[r2SCAN ΔSCF] amorphous InGaZnO4 (cooled at 3 K/ps), nearest metal to an H on metal at interstitial H (charge -1) (remark: not checked against measurements; a learned potential made the glass; without the cell's charged background, about 0.2 eV higher per unit of positive charge; some sites include a lasting rearrangement of the glass; most sites probably have a lower form): core-level Ga 2p binding-energy shift (relative to its element's mean in the defect-free film, mean over 6 sites where that is Ga) = -0.25 eV, core-level Ga 2p binding-energy shift (relative to its element's mean in the defect-free film, lowest of 6 sites where that is Ga) = -0.42 eV, core-level Ga 2p binding-energy shift (relative to its element's mean in the defect-free film, highest of 6 sites where that is Ga) = -0.09 eV